I41/a SrMoO4(001)/R-3 La4Ti3O12(10-14); r²SCAN+rVV10; work of separation: 0.99 J/m2; smallest cross-interface atomic separation: 2.35 Å; interface dipole potential step ΔV: 0.79 eV